DFT results

At the rev-vdW-DF2 level, ordered Sn₀.₃₇₅Ge₀.₆₂₅Se [Cm, no. 8] (Cm ordering, 25% unlike pairs) shows an energy relative to the Cm order with 75% unlike pairs of 3.783 meV/atom.